Calculated properties

r2SCAN molecular dynamics run on pristine molybdenum (110) surface, one impact of a neutral 25 eV Ne atom, incident along the normal, on a line that passes 0.87 Å from Mo at the top and 0.84 Å from Mo 2.1 Å below the top, slab at 0 K, at the moment of the greatest force on the projectile (remark: one trajectory, not a mean) finished: force on the bombarding species = 56.0 eV/Å, instantaneous distance of the projectile from the nearest molybdenum atom = 1.41 Å, vertical distance of the projectile below the host's top atom (negative above it) = -0.97 Å, kinetic energy of the projectile = 7.20 eV